Simulation summary

r2SCAN run on La2IrZn3Ge4 (P-4m2) finished: unscreened Drude plasma energy = 3.93 eV, smallest eigenvalue of the unscreened plasma frequency tensor = 3.18 eV, lowest plasmon frequency = 14.67 eV, Q_LSP (−ε′/ε″) at 633 nm = 0.17, fraction of incident sunlight absorbed by an opaque specimen = 39 %, daylight transmission at 10 nm thickness = 22 %
r2SCAN run on Nb5Te4 (I4/m) finished: (ρλ)_max (worst transport axis) = 31.7 ×10⁻¹⁶ Ω m²